## C8H7NSe2 (P21, no. 4)
r2SCAN+D3(BJ) results
average volume per atom: 11.8 Å³/atom

## Mg6Te5Se (C2/m, no. 12)
DFT (PBEsol) results
average volume per atom: 24.8 Å³/atom

## Ag-Cu-Pt compound Ag2Cu4Pt (Imm2, no. 44)
PET-OMAD-S (machine-learned potential) results
average volume per atom: 13.5 Å³/atom

## Mn-Pt-Cu compound MnPtCu2 (P4/mmm, no. 123), at 10 GPa
vdW-DF results
average volume per atom: 13.4 Å³/atom

## NbW2Al5 (P4/mmm)
DFT (PBEsol) results
average volume per atom: 15.3 Å³/atom

## Cd2HgZnS4 (cadmium mercury zinc sulfide) (Cm, no. 8)
DFT (PBEsol) results
average volume per atom: 23.4 Å³/atom

## Zr-Ti-Pd compound ZrTi2Pd5 (P4/mmm, no. 123)
DFT (PBEsol) results
average volume per atom: 15.7 Å³/atom

## Pt-Rh-Al compound Pt2RhAl3 (P4/mmm, no. 123)
BEEF-vdW results
average volume per atom: 14.5 Å³/atom

## Ni-Ag-Cu-Al compound Ni2AgCu2Al5 (C2/m, no. 12), +2.4% biaxial strain in the (010) plane
r2SCAN meta-GGA results
average volume per atom: 14.4 Å³/atom

## As5P3 (P1), P1 order with 58% unlike pairs
r2SCAN+D3(BJ) results
average volume per atom: 21.9 Å³/atom

## Au-Cu-Ag compound Au9CuAg2 (Cmmm, no. 65)
DFT (PBEsol) results
average volume per atom: 16.5 Å³/atom

## U-Co-Sn compound UCo4Sn (F-43m, no. 216), +1% uniaxial strain along [111]
HSE06 hybrid DFT results
average volume per atom: 13.5 Å³/atom